Calculated properties

Task: estimate the r2SCAN+rVV10 result for Cr2SiBi (P4/nmm).
Answer: total magnetic moment per atom 0.10 μB/atom

Task: estimate the DFT-HSE06 result for Cs4SnGe8 (Pmn21).
Answer: theoretical Eg^dir 2.13 eV and theoretical band-gap energy (incl. SOC) 2.12 eV

Task: estimate the DFT-r2SCAN result for TiMoC2 (R-3m).
Answer: G 219 GPa and modulus of elasticity in tension 531 GPa

Q: What does DFT-r2SCAN give for CrRuAl3 (Cmcm)?
A: The heat of formation is -0.47 eV per atom.

Q: What does r2SCAN+rVV10 give for PmTaBr8 (P-1)?
A: The ρ is 5.19 g/cm³ and the ΔE vs. competing phases is 17 meV per atom.

Q: What does DFT-r2SCAN give for CaZnSnN2 (P21/c)?
A: The ρ is 5.70 g/cm³, the ΔE vs. competing phases is -51 meV per atom and the cohesive energy (E_coh) is 3.84 eV per atom.

Q: What does diffusion Monte Carlo on cohesion (with LDA's fixed nodes, against r2SCAN) give for Cs2KLi2I5 (C2/m)?
A: The cohesive energy correction ΔE_coh from diffusion quantum Monte Carlo is 0.17 eV per atom.

Task: estimate the r2SCAN+U+rVV10 result for 2H-copper indium oxide (P63/mmc).
Answer: bulk modulus 143 GPa

Q: What does DFT-r2SCAN give for BaNi2Cu2Au2ZnSn2 (R-3m)?
A: The theoretical band gap Eg is 0.00 eV.

Task: estimate the DFT-r2SCAN result for FeRu4Al3 (P4/mmm).
Answer: atomic volume 13.2 Å³ per atom

Q: What does DFT-HSE06 give for Ra4AcThMo2O12 (Pm)?
A: The heat of formation is -2.75 eV per atom.

Q: What does a learned potential, quasi-harmonic to first order, on a structure that the potential relaxed and DFT didn't give for YNiZn4 (Cccm)?
A: The average linear thermal expansion coefficient at room temperature (machine-learning potential) is 16.4 ppm/°C, the average Grüneisen parameter at room temperature from a machine-learning potential is 1.88, the (∂P/∂T)_V at room temperature from a machine-learned interatomic potential is 4.62 MPa/K, the αa(300 K) from a machine-learned interatomic potential is 18.6 ppm/°C, the b-axis CTE at room temperature (ML potential) is 17.6 ppm/°C and the αc (300 K, MLIP) is 13.0 ppm/°C.